Q: What does r²SCAN on r²SCAN+rVV10 geometries give for a surface Hf atom (bonded to 6 O, and to N of the adsorbate; 1.5 Å below the adsorbate-free surface's top heavy atom) beside intact adsorbed NEt3 on monoclinic HfO$_2$($\bar{1}$11) hydroxylated to 2.3 bridged and 2.3 terminal OH groups/nm² (θ = 0.76 nm⁻²)?
A: The Bader charge of Hf (ground state) is 2.66 e and the Bader charge of Hf (with the core hole, counting its charge) is 2.76 e.